DFT results

gaseous SnCl3(OiPr), name: trichloro(isopropoxo)tin; ωB97M-V without VV10//ωB97X-D3(BJ) (remark: not checked against measurements); orientationally averaged static electronic polarizability 17.9 Å³
InF3(01-12) slab, reaction In* + 3 F* + 3 Ga(NMe2)3(g) → In vacancy + In(NMe2)3(g) + 3 GaF(NMe2)2(g) at a top In atom (originally bonded to 6 F), 1.17 nm² cell; RPBE//r2SCAN+rVV10 (remark: r2SCAN+rVV10 missed its lab check on which materials etch); overall reaction energy, normalized per atom removed 2.73 eV
(101) surface of α-cristobalite SiO2 with a single-silanol density of 4.9 nm⁻², O atom (in a molecule with no bond to the surface; bonded to C; accepting 2 H bonds from O) of intact adsorbed acetic acid, coverage 0.61 per nm²; PBEsol ΔSCF on r2SCAN+rVV10 geometries (remark: not checked against measurements); O 1s XPS chemical shift referenced to the O atom bonded to C in the free AcOH molecule 0.09 eV
amorphous In-Ga-Zn-O (In:Ga:Zn = 2:1:1), O atom (bonded to 1 In, 2 Ga and 1 Zn; 2.75 Å from the defect) at an O vacancy (charge 0; the missing O was bonded to 2 In and 1 Ga; nearest metals Ga at 1.6 Å, In at 1.9 Å, In at 2.6 Å, Zn at 2.7 Å and Zn at 2.9 Å); r2SCAN meta-GGA (remark: not checked against measurements; a learned potential made the glass; with the core hole its sign may differ); ΔEB(O 1s, initial state) with respect to the pristine-film O average 0.64 eV; initial-state oxygen 1s core-electron binding energy minus that of the same atom without the defect -0.04 eV
Y_Zr + V_O complex at the (100)-plane 180° domain wall in Pca2₁ orthorhombic ZrO2, with the tetragonal pattern reversed and the polar layers in register, charge +1, defect at (0, 0, 0) and (0.25, -0.25, 0.25) of the non-polar parent's cell, 3-fold O site, one defect per 51 Å² of wall; PBEsol on r2SCAN+rVV10 geometries (remark: not checked against measurements; the defect changes its form as the wall passes; a layer can be half reversed, so the wall's places are only nominal; the wall slides freely from some places; the wall is held partway through a step, so it depends on the defects' spacing; uncorrected for its images' field, which can attract the wall); binding energy of the defect to the domain wall, positive for attraction 1.181 eV
CH3N(CH)CH3* fragmentation step giving N(CH3)2* + CH* on a NiAl(110) slab with an Al/Ni mixed termination; r2SCAN+rVV10//rev-vdW-DF2 (remark: not checked against measurements); energy change of the surface reaction, each species adsorbed on its own -0.02 eV
aqueous cleavage of the B-O bond of [B(OH)F2-OSiH3]⁻ (a cluster model of borosilicate glass) by HF with H3O⁺, 3 further explicit waters, etchant at 1 mol/L, its parts already together, dissociative path; ωB97M-V/SMD//B3LYP-D4 (remark: this method missed its lab check; no saddle was found, so a constrained structure stands in for it); electronic energy of the second transition state relative to the separated reactants (B-F forms and H transfer) -18.5 kJ/mol
cyclo[C(CHC)CHCHCHCH] adsorbed on Ru(0001); rev-vdW-DF2 (remark: this method missed its lab check); ΔE_form (ref. CH4(g) and H2(g)) 5.55 eV
Li2PtH2 (Immm), r2SCAN structure, axes a < b < c; r2SCAN+SOC; ρλ along the a axis at constant λ 16.7 ×10⁻¹⁶ Ω m²; ρ₀λ product along b (constant mean free path approximation) 23.0 ×10⁻¹⁶ Ω m²; ρ₀λ product along c (constant mean free path approximation) 485 ×10⁻¹⁶ Ω m²; resistivity times electron mean free path (same λ for all states, from the directional mean of the conductivity) 28.5 ×10⁻¹⁶ Ω m²
elementary step CHCHO* + * → CHCO* + H* on Rh(211); harmonic transition-state theory on r2SCAN+rVV10//rev-vdW-DF2 (remark: the same calculation in rev-vdW-DF2 missed its lab check on barriers; the slab's lower magnetic state isn't used); log₁₀ of the forward rate constant kf (s⁻¹) at 200 °C 7.0; log₁₀ of the forward rate constant kf (s⁻¹) at 300 °C 8.1; log₁₀ of the forward rate constant kf (s⁻¹) at 400 °C 8.8; 300 °C reverse rate constant per site at unit coverages, log10(k/s⁻¹) -0.3
hydroxylated β-Ga2O3(010) surface (5.8 terminal OH nm⁻², 5.8 bridging OH nm⁻²) after substitution of F for 0.7 OH nm⁻², 1.37 nm² cell; r2SCAN+rVV10; broken back-bond count per simulation cell 0.0
gas-phase dissociative electron attachment e⁻ + AlH(NHMe) → AlH⁻ + NHMe; r2SCAN-D4//ωB97X-D3(BJ) (remark: not checked against measurements); 0 K thermochemical threshold energy 2.48 eV
fourth transition state in the aqueous cleavage of the Si-N bond of Si(NH2)2F-NHSiH3 (a cluster model of silicon nitride) by water (helped by H2PO4⁻), 3 further explicit waters, etchant at 1 mol/L, associative path; at this point: H transfer; ωB97M-V/SMD//B3LYP-D4; Wiberg bond index (WBI) for the Si-N bond to the departing group 0.74; IAO net charge q(Si) of the central atom 1.83 e; IAO charge on the leaving N -1.16 e
aqueous cleavage of the Si-O bond of Si(OH)3-OH by acetic acid, 3 further explicit waters, etchant at 1 mol/L, associative path; LC-ωPBE-D3(BJ)/SMD//B3LYP-D4 (remark: this method missed its lab check); reactant-complex free energy at 25 °C, referenced to the free reactants 18.3 kJ mol⁻¹; free energy of TS1 (Si–O formation with H transfer) relative to the isolated reactants at 25 °C 67.0 kJ mol⁻¹; ΔG(INT1, adduct) at 25 °C relative to separated reactants 51.3 kJ mol⁻¹; ΔG of the second intermediate vs. separated reactants (adduct, 25 °C) 51.2 kJ mol⁻¹; Gibbs energy at 25 °C of the second transition state, where the silicon–oxygen bond breaks, referenced to infinitely separated reactants 68.1 kJ mol⁻¹; Gibbs free energy of the product complex relative to the separated reactants at 25 °C 33.9 kJ mol⁻¹
Ti(NMe2)4 adsorbed on a free sheet of graphene, coverage 0.77 per nm², intact; r2SCAN+rVV10; E_def(surface) 0.00 eV; adsorbate deformation energy 0.09 eV; interaction energy between the deformed adsorbate and the deformed surface -0.74 eV; adsorption energy contribution from nonlocal vdW correlation -0.53 eV
*TiI4 + *AlCl3 → *AlCl3I + *TiI3 on Al-terminated Al3Ti(110); optB88-vdW//rev-vdW-DF2 (remark: the same calculation in rev-vdW-DF2 missed its lab check; the program warned about an electronic state; only an estimate, as no saddle converged); activation barrier from reactants adsorbed at infinite separation 1.36 eV